First-principles data

| Crystal | Case | Theory | Remark | Result |
|---|---|---|---|---|
| substitutional C at the Si site near the interface between SiO2 and the polar faces of 4H-SiC | SiO2 on Si-face 4H-SiC(0001), interface 1, 5.8 Å deep in the 4H-SiC, site with 4 C neighbours | TASK | one site in one model; one charge is only metastable; the same calculation in HSE06 missed its lab check | E_t − E_v (+1/0), 4H-SiC -0.38 eV |
| an O vacancy near the interface of Al2O3 on 4H-SiC(0001) | 5.9 Å into the amorphous Al2O3 from interface 1, the Si face, (0001), of 4H-SiC against Al2O3, at a site bonded to 3 Al | r2SCAN | one site in one model; includes a wider rearrangement of the stack; not converged with the cell's size; a lower structure may be missing; the same calculation in HSE06 missed its lab check | E_t − E_v (+2/0), 4H-SiC 1.37 eV |